DFT results

According to derived from HSE06, and from the study of doping limits (r²SCAN, against HSE06's band edges), AlCuSeS in No. 24 has a doping-limit window width of 1.55 eV. At the derived from HSE06, and from the study of doping limits (r²SCAN, against HSE06's band edges) level, AlInCu2Se4 in No. 82 shows a doping-limit window width of 1.22 eV. According to derived from HSE06, and from the study of doping limits (r²SCAN, against HSE06's band edges), AlZn2O2N in No. 36 has a doping-limit window width of 1.08 eV. According to derived from HSE06, and from the study of doping limits (r²SCAN+rVV10, against HSE06's band edges), Al2GeSe in No. 122 has a doping-limit window width of 1.19 eV. At the derived from HSE06, and from the study of doping limits (r²SCAN+rVV10, against HSE06's band edges) level, chalcopyrite CuAlSe2 in I-42d shows a doping-limit window width of 1.43 eV. At the derived from HSE06, and from the study of doping limits (r²SCAN, against HSE06's band edges) level, Cu6TaNbTe8 in P-4m2 shows a doping-limit window width of 1.78 eV. At the derived from HSE06, and from the study of doping limits (r²SCAN, against HSE06's band edges) level, Zn5TeSe4 in No. 82 shows a doping-limit window width of 2.66 eV. At the derived from HSE06, and from the study of doping limits (r²SCAN, against HSE06's band edges) level, Ca6Sn2NF in Fm-3m shows a doping-limit window width of 1.52 eV. According to derived from HSE06, and from the study of doping limits (r²SCAN+rVV10, against HSE06's band edges), GaYBa2Te5 in No. 36 has a doping-limit window width of 1.49 eV. At the derived from HSE06+D3, and from the study of doping limits (r²SCAN+rVV10, against HSE06's band edges) level, MgIn2Se2S2 in R-3m shows a doping-limit window width of 0.98 eV. At the derived from HSE06, and from the study of doping limits (r²SCAN, against HSE06's band edges) level, Sr5O4 in No. 87 shows a doping-limit window width of 0.61 eV. According to derived from HSE06, and from the study of doping limits (r²SCAN, against HSE06's band edges), stannite InZn2CuSe4 has a doping-limit window width of 0.97 eV. According to derived from HSE06, and from the study of doping limits (r²SCAN+rVV10, against HSE06's band edges), SrLiP in No. 194 has a doping-limit window width of 2.51 eV. According to derived from HSE06, and from the study of doping limits (r²SCAN, against HSE06's band edges), ZnMg4O5 in No. 87 has a doping-limit window width of 3.71 eV. According to derived from HSE06, and from the study of doping limits (r²SCAN+rVV10, against HSE06's band edges), SnCaBa in No. 62 has a doping-limit window width of 1.99 eV. According to derived from HSE06, and from the study of doping limits (r²SCAN, against HSE06's band edges), α-Zn2BaAs2 in No. 62 has a doping-limit window width of 1.66 eV. At the derived from HSE06, and from the study of doping limits (r²SCAN, against HSE06's band edges) level, CrHgO4 in No. 63 shows a doping-limit window width of 1.41 eV. At the derived from HSE06, and from the study of doping limits (r²SCAN, against HSE06's band edges) level, Nd2O2S in No. 164 shows a doping-limit window width of 4.08 eV. At the derived from HSE06, and from the study of doping limits (r²SCAN, against HSE06's band edges) level, CaZn2P2 in P-3m1 shows a doping-limit window width of 2.18 eV. At the derived from HSE06, and from the study of doping limits (r²SCAN, against HSE06's band edges) level, Zn2SeS in P-4m2 shows a doping-limit window width of 3.25 eV. At the derived from HSE06, and from the study of doping limits (r²SCAN+rVV10, against HSE06's band edges) level, Sn2As2Te5 in No. 164 shows a doping-limit window width of 0.01 eV. At the derived from HSE06, and from the study of doping limits (r²SCAN, against HSE06's band edges) level, CuPt-ordered GaAlAs2 in R3m shows a doping-limit window width of 2.58 eV. According to derived from HSE06, and from the study of doping limits (r²SCAN, against HSE06's band edges), ilmenite-type SnCdO3 has a doping-limit window width of 2.51 eV. At the derived from HSE06, and from the study of doping limits (r²SCAN+rVV10, against HSE06's band edges) level, PdSeO3 in No. 11 shows a doping-limit window width of 2.65 eV.